1. clean TiN(100), reaction Mo(CO)6 → Mo(CO)5* + CO* at a full inhibitor layer of 3-hexyne (bound by hexyne → C6H9* + ½ H2; 2.8 per nm²), lateral cell area 1.78 nm², under 10 Pa of gas: transition-state theory on rev-vdW-DF2//r2SCAN+rVV10 (remark: not checked against measurements; from a constrained structure, not a true saddle; its electronic state is in doubt; the product can fall back, so it assumes a further step that takes 1 s; with estimated vibrations) log10 of the net rate per site in s⁻¹, ignoring competing reactions (150 °C) -20.2, log10 of the net rate per site in s⁻¹, ignoring competing reactions (250 °C) -19.4, log10 of the net rate per site in s⁻¹, ignoring competing reactions (350 °C) -18.8
2. clean Cu(111) surface, reaction Co(CO)3(NO) → Co(CO)2(NO)* + CO* at a full inhibitor layer of aniline (bound by aniline → C6H6N* + ½ H2; 5.4 per nm²), less one molecule per cell,, lateral cell area 1.48 nm², under 10 Pa of gas: transition-state theory on r2SCAN+rVV10 (remark: not checked against measurements; the product can fall back, so it assumes a further step that takes 1 s; the top may be a constrained point on the way into the layer; with estimated vibrations) log10 of the net rate per site in s⁻¹, ignoring competing reactions (150 °C) -21.7, log10 of the net rate per site in s⁻¹, ignoring competing reactions (250 °C) -20.0, log10 of the net rate per site in s⁻¹, ignoring competing reactions (350 °C) -18.9
3. bare Ru(10-10), reaction MoCl5 → MoCl4* + Cl*, 0.92 nm² cell, gas at 10 Pa: transition-state theory on rev-vdW-DF2//r2SCAN+rVV10 (remark: this method missed its lab check on sticking probabilities; its electronic state is in doubt; r2SCAN+rVV10's magnetism here may be an artefact) log10 of the net rate per site in s⁻¹, ignoring competing reactions (150 °C) 4.2, log10 of the net rate per site in s⁻¹, ignoring competing reactions (250 °C) 4.1, log10 of the net rate per site in s⁻¹, ignoring competing reactions (350 °C) 4.1, log10 of the net rate per site in s⁻¹, ignoring competing reactions (450 °C) 4.0
4. SiOCH, modeled as methylated amorphous SiO2 with 2.8 Si-CH3 and 1.4 OH per nm², reaction CCTBA → Co2(CO)5(C6H10)* + CO (CCTBA = dicobalt hexacarbonyl tert-butylacetylene), lateral cell area 1.45 nm², under 10 Pa of gas: transition-state theory on HSE06-D3(BJ)//r2SCAN+rVV10 (remark: r2SCAN+rVV10 missed its lab check on sticking probabilities; from a constrained structure, not a true saddle; its electronic state is in doubt; one patch of a glass that a learned potential made; the slab may have a lower form; with estimated vibrations) log10 of the net rate per site in s⁻¹, ignoring competing reactions (150 °C) -10.8, log10 of the net rate per site in s⁻¹, ignoring competing reactions (250 °C) -9.4, log10 of the net rate per site in s⁻¹, ignoring competing reactions (350 °C) -8.4, log10 of the net rate per site in s⁻¹, ignoring competing reactions (450 °C) -7.6
5. aminated (001) facet of monoclinic HfO2 with bridge sites occupied by NH2 at 3.8 groups/nm² and OH at 3.8 groups/nm², reaction N-H* + MoO2Cl2 → N-MoO2Cl* + HCl, lateral cell area 1.06 nm², under 10 Pa of gas: transition-state theory on r2SCAN+rVV10 (remark: this method missed its lab check on sticking probabilities; a higher saddle may lie on the way; the slab has a lower form) log10 of the net rate per site in s⁻¹, ignoring competing reactions (150 °C) 1.2, log10 of the net rate per site in s⁻¹, ignoring competing reactions (250 °C) 3.3, log10 of the net rate per site in s⁻¹, ignoring competing reactions (350 °C) 4.1, log10 of the net rate per site in s⁻¹, ignoring competing reactions (450 °C) 4.0
6. a-Si3N4 with an areal density of 4.3 per nm² for NH2 and 4.3 per nm² for NH, reaction N-H* + Rh(acac)3 → N-Rh(acac)2* + Hacac (Rh(acac)3 = tris(acetylacetonato)rhodium), lateral cell area 2.33 nm², under 10 Pa of gas: transition-state theory on HSE06-D3(BJ)//r2SCAN+rVV10 (remark: r2SCAN+rVV10 missed its lab check on sticking probabilities; a lower path may exist; its edge-sharing tetrahedra may be unusually reactive; one patch of a glass that a learned potential made; the slab has a lower form) log10 of the net rate per site in s⁻¹, ignoring competing reactions (150 °C) -9.6, log10 of the net rate per site in s⁻¹, ignoring competing reactions (250 °C) -8.4, log10 of the net rate per site in s⁻¹, ignoring competing reactions (350 °C) -7.5, log10 of the net rate per site in s⁻¹, ignoring competing reactions (450 °C) -6.9
7. bare W(110), reaction Ru(EtCp)2 → Ru(EtCp)* + EtCp* (Ru(EtCp)2 = bis(ethylcyclopentadienyl)ruthenium) at a full inhibitor layer of butanethiol (bound by BuSH → C4H9S* + ½ H2; 6.1 per nm²), 1.48 nm² cell, gas at 10 Pa: transition-state theory on optB88-vdW//r2SCAN+rVV10 (remark: not checked against measurements; from a constrained structure, not a true saddle; the final products' energy is unknown; the inhibitors move aside, over an unknown barrier; with estimated vibrations) log10 of the net rate per site in s⁻¹, ignoring competing reactions (150 °C) -122.1, log10 of the net rate per site in s⁻¹, ignoring competing reactions (250 °C) -99.1, log10 of the net rate per site in s⁻¹, ignoring competing reactions (350 °C) -83.5
8. Si(110), with one H on each top Si atom, reaction Si-H* + GeCl4 → Si-Cl* + GeHCl3, 1.25 nm² cell, gas at 10 Pa: transition-state theory on ωB97M-V//r2SCAN+rVV10 (remark: r2SCAN+rVV10 missed its lab check on sticking probabilities) log10 of the net rate per site in s⁻¹, ignoring competing reactions (150 °C) -19.8, log10 of the net rate per site in s⁻¹, ignoring competing reactions (250 °C) -15.9, log10 of the net rate per site in s⁻¹, ignoring competing reactions (350 °C) -13.3, log10 of the net rate per site in s⁻¹, ignoring competing reactions (450 °C) -11.4
9. clean Pt(111) surface, reaction C5H4N* + H2O → pyridine + OH* at a full inhibitor layer of pyridine (bound by pyridine → C5H4N* + ½ H2; 4.2 per nm²), lateral cell area 1.67 nm², under 10 Pa of gas: transition-state theory on optB88-vdW//r2SCAN+rVV10 (remark: r2SCAN+rVV10 missed its lab check on layers' densities and losses; the loss may only thin the layer) log10 of the net rate per site in s⁻¹, ignoring competing reactions (150 °C) -15.2, log10 of the net rate per site in s⁻¹, ignoring competing reactions (250 °C) -12.1, log10 of the net rate per site in s⁻¹, ignoring competing reactions (350 °C) -10.0, log10 of the net rate per site in s⁻¹, ignoring competing reactions (450 °C) -8.5